First-principles data

When Hg4Sr3ZnO8 (space group R-3m) is calculated with r²SCAN (remark: doubtful), the orientationally averaged effective hole mass (harmonic average) is 2.306 m_0.